orthorhombic Ge3TiO8 (Cmmm, No. 65) by GGA-PBE → theoretical smallest direct gap 0.306 eV
rhombohedral ordered RuGe0.75Si0.25 (R3, No. 146), ε_biax = -2.25% in the (0001) plane by GW (G₀W₀@PBE) (remark: doubtful) → theoretical smallest direct gap 0.354 eV